Calculated properties

* InGaAl2O6 (space group Cm), (100)-plane biaxial strain: +4.5%, cell clamped out of plane: DFT-PBEsol average nearest-neighbour interatomic distance 1.876 Å, min. Al–1NN distance 1.786 Å, first-shell Al bond distance (max.) 1.861 Å
* VMoO5 (space group I4mm), with the lattice vectors of HfMoO5: DFT-PBEsol average nearest-neighbour interatomic distance 1.906 Å, average distance from the V site to its 5 nearest neighbors 1.918 Å
* WNiCuAl (space group P4mm), with the lattice vectors of TiNiCuAl: DFT-PBE average nearest-neighbour interatomic distance 2.546 Å, average distance from the W site to its 14 nearest neighbors 2.819 Å
* SnSe, two-dimensional (2D) nanosheet, +2% in-plane biaxial strain: DFT-PBEsol average nearest-neighbour interatomic distance 2.685 Å, separation of the outermost nuclei along the surface normal 2.697 Å, min. Sn–1NN distance 2.685 Å, first-shell Sn bond distance (max.) 3.207 Å
* WAsBr, two-dimensional (2D) nanosheet, +1% in-plane biaxial strain: DFT-PBEsol average nearest-neighbour interatomic distance 2.583 Å, separation of the outermost nuclei along the surface normal 3.919 Å, min. W–1NN distance 2.560 Å, first-shell W bond distance (max.) 3.128 Å
* GeZrO3 (space group Pm-3m), with the lattice vectors of SnZrO3: DFT-PBEsol average nearest-neighbour interatomic distance 2.231 Å, average distance from the Ge site to its 12 nearest neighbors 2.914 Å
* kieserite-type MgH2SeO5 (space group C2/c), +3% axial strain along [010] at fixed cross-section: DFT-PBE average nearest-neighbour interatomic distance 1.490 Å, min. Se–1NN distance 1.660 Å, first-shell Se bond distance (max.) 1.687 Å
* W3Ge2Si4 (space group Fmm2), +2.4% axial strain along [010] at fixed cross-section: DFT-PBEsol average nearest-neighbour interatomic distance 2.617 Å, min. W–1NN distance 2.621 Å, first-shell W bond distance (max.) 2.729 Å
* V2NbTa2C5 (space group Cm), +1.2% shear strain between [100] and [010]: DFT-PBE average nearest-neighbour interatomic distance 2.119 Å, min. Ta–1NN distance 2.102 Å, first-shell Ta bond distance (max.) 2.316 Å
* VO2 (space group Pnma), +5.4% shear strain between [100] and [001]: DFT-PBEsol average nearest-neighbour interatomic distance 1.790 Å, min. V–1NN distance 1.746 Å, first-shell V bond distance (max.) 1.941 Å
* SrMnO3 (space group P63/mmc), on the lattice of BaMnO3: DFT-PBE average nearest-neighbour interatomic distance 2.119 Å, average distance from the Sr site to its 12 nearest neighbors 2.980 Å
* TaSnSe4, two-dimensional (2D) nanosheet, +4.8% in-plane biaxial strain: DFT-PBEsol average nearest-neighbour interatomic distance 2.637 Å, separation of the outermost nuclei along the surface normal 3.254 Å, min. Ta–1NN distance 2.592 Å, first-shell Ta bond distance (max.) 2.633 Å